Calculated properties

PET-MAD-S 1.6 (machine-learned potential) run on Sc4As3S (Cmmm) (remark: without LO-TO splitting) finished: highest zone-center phonon frequency = 260 cm⁻¹
MACE-MPA-0 (machine-learned potential) run on Sr3FeNb2O9 (P-3m1) (remark: without LO-TO splitting) finished: highest zone-center phonon frequency = 751 cm⁻¹